DFT results

Q: What does B3LYP-D4/C-PCM give for the first saddle point along the In–As bond-breaking path for In(OH)2(H2O)-AsH2 (InAs cluster model) + H2O in the aqueous phase (1 further explicit water, in pure water, hydrolysis; at this point: 3 H transfers)?
A: The In-As bond distance (bond to the leaving group) is 2.605 angstrom and the imaginary frequency magnitude is 1070 cm⁻¹.

Q: What does RPBE ΔSCF on r²SCAN+rVV10 geometries give for a surface Ta atom (bonded to 5 N, and to C of the adsorbate; 0.4 Å below the adsorbate-free surface's top heavy atom; one of 2 alike) beside intact adsorbed W(CO)6 on clean, distorted cubic TaN(100) surface (coverage 0.65 per nm²) (remark: its lab check passed, but had no case like this; the thin slab distorts; the surface is metastable, as it has a lower form; a lower magnetic state wasn't used; the slab is probably too thin, so it may be 0.4 eV off)?
A: The Ta 4f7/2 binding energy shift relative to the substrate peak is -0.50 eV.

Q: What does LAK ΔSCF on r²SCAN geometries give for a metal with a share of the trapped electrons at an O vacancy (charge 0) in a-InZnO (In:Zn = 1:2) (remark: not checked against measurements; a learned potential made the glass; some sites may ionize in a larger cell; some sites aren't minima in HSE06; some sites include a lasting rearrangement of the glass)?
A: The ΔE_B(In 3d) relative to the In average in the defect-free film (mean of the 5 sites coordinated to 5 O) is -0.42 eV, the avg. ΔBE(Zn 2p) (23 Zn sites, vs. mean Zn BE of the defect-free film) is 0.03 eV, the lowest Zn 2p binding energy shift among 23 Zn sites with respect to the Zn average in the defect-free film is -0.28 eV, the ΔBE(Zn 2p) relative to the Zn mean in the defect-free film (max of 23 Zn sites) is 0.63 eV, the intersite spread in the chemical shift of the Zn 2p photoelectron binding energy (1σ, restricted to the 23 sites where that atom is Zn) is 0.23 eV and the ΔE_B(Zn 2p) relative to the Zn average in the defect-free film (mean of the 3 sites coordinated to 2 O) is 0.20 eV.

Task: estimate the r²SCAN on r²SCAN+rVV10 geometries result for reacted SiHCl3 (split into Cl2HSi (on O) and Cl (on Zn)) on fluorinated wurtzite ZnO(10-10) with 11.9 F per nm² (coverage 0.75 per nm²) (remark: the surface is metastable, as it has a lower form; other products may be lower).
Answer: change in the vacuum energy level from the adsorbate-free to the adsorbate-covered surface -0.46 eV

Q: What does r²SCAN+rVV10 give for the reaction Ga(CH3)2* + H* → GaCH3* + CH4(g) (elimination from an adsorbed fragment; the group's CH3 leaves with the other site's H) at the two atoms of one dimer (Ge-Ga(CH3)2 and Ge-H) on silicon (001)-2x1 passivated with hydrogen except at the sites involved (2.36 nm² cell)?
A: The zero-point correction to the activation barrier is -0.03 eV and the zero-point vibrational energy correction to the reaction energy with the products separated is 0.05 eV.

Q: What does DFT-r2SCAN give for an O atom (bonded to 2 In and 2 Ga; 3.15 Å from the defect) at an O vacancy (charge 0; the missing O was bonded to 2 In and 1 Ga; nearest metals Ga at 1.5 Å, In at 1.9 Å, In at 2.4 Å, In at 3.2 Å and Ga at 3.3 Å) in amorphous In-Ga oxide (In:Ga = 2:1) (remark: not checked against measurements; a learned potential made the glass; with the core hole its sign may differ)?
A: The O 1s binding energy shift without final-state effects, relative to the O average in the defect-free film is 0.09 eV and the initial-state O 1s core-level shift (CLS) from the same atom's binding energy in the pristine structure is -0.16 eV.

Task: estimate the r²SCAN ΔSCF on r²SCAN+rVV10 geometries result for a Mo atom (in F6Mo; bonded to 6 F, and to O of the surface) of reacted MoF6 (split into F5MoO (with O from the slab, on Ga) and F (on Ga)) on hydroxyl-covered β-Ga2O3(010) slab with 5.8 terminal and 5.8 bridging OH per nm² of surface (coverage 0.73 per nm²) (remark: its lab check passed, but had no case like this; its calibration, in a metal, may not carry over; other products may be lower; less sure, as electrons probably drifted into a level that the hole pulls down; functionals disagree widely; less sure for a transition metal in a compound).
Answer: Mo 3d5/2 binding energy (referenced to the vacuum level of the adsorbate-free surface, calibrated to one measured line) 239.40 eV

Task: estimate the TASK on r²SCAN+rVV10 geometries result for a short-circuited RhAl(110)/ZrO2(001)/RhAl(110) capacitor with a ferroelectric Pca2_1 film (8 cation planes thick, CsCl-type RhAl strained to fit the film, abrupt single-domain model, polarization counted from cubic fluorite) (remark: the same calculation in r2SCAN+rVV10 missed its lab check; includes any change in the interface's bonding).
Answer: change in electron barrier height on polarisation reversal (pointing away from the electrode minus towards it) -0.58 eV